DFT results

Q: What does GGA-PBE give for Sc2GaAlN4 [#12]?
A: The density is 4.878 g/cc, the average distance from each atom to its closest neighbor is 2.140 Å, the lattice constant a is 10.09 Å, the lattice constant b is 3.101 Å, the lattice parameter c is 5.369 Å and the angle between the a and c axes of the conventional cell is 100.3 °.